Q: What does transition-state theory on r2SCAN+rVV10 give for the reaction O-Hf(NEtMe)(OH)2* + H2O → O-Hf(OH)3* + HNEtMe (co-reactant's ligand exchange; following O-H* + Hf(NEtMe)4 → O-Hf(NEtMe)3* + HNEtMe and then O-Hf(NEtMe)3* + H2O → O-Hf(NEtMe)2(OH)* + HNEtMe and then O-Hf(NEtMe)2(OH)* + H2O → O-Hf(NEtMe)(OH)2* + HNEtMe; the grafted Hf is bonded to one O and one OH of the surface) on hydroxylated α-cristobalite SiO2(101) with 4.9 single silanols per nm² (surface cell area 1.63 nm²) (remark: this method missed its lab check on barriers)?
A: The log10 k_ads→TS (k in s⁻¹) at 100 °C is 11.1, the log10 k_ads→TS (k in s⁻¹) at 200 °C is 11.3, the log10 k_ads→TS (k in s⁻¹) at 300 °C is 11.4 and the log10 k_ads→TS (k in s⁻¹) at 400 °C is 11.5.

Q: What does r2SCAN+rVV10 give for ZB AlN containing 41.7% scandium (cation basis) (unstressed, disorder represented by a single Al28Sc20N48 quasirandom cell) (remark: not checked against measurements)?
A: The energy relative to the wurtzite phase is 42.3 meV per formula unit.

Task: estimate the transition-state theory on CCSD(T)//PBE0-D3(BJ) with Lindemann falloff result for the gas-phase reaction Al(CH3CH(CH3)O)Cl2 → AlHCl2 + CH3C(CH3)O (remark: the same calculation in ωB97M-V missed its lab check on main-group rates; the saddle lies below the separated products).
Answer: lg(k/s⁻¹) at 300 °C in 100 Pa of N2 1.3

Task: estimate the optB88-vdW//r2SCAN+rVV10 result for the reaction N-H* + Si2Cl6 → N-SiCl3* + SiHCl3 on amorphous Si3N4, surface groups: 4.3 NH2/nm² + 4.3 NH/nm² (1.16 nm² surface unit cell) (remark: not checked against measurements; its edge-sharing tetrahedra may be unusually reactive; one patch of a glass that a learned potential made; the slab has a lower form).
Answer: reaction energy to the adsorbed products, relative to the separated reactants -1.66 eV, reaction energy between isolated reactants and isolated products -1.10 eV and energy cost of desorbing the volatile by-product 0.57 eV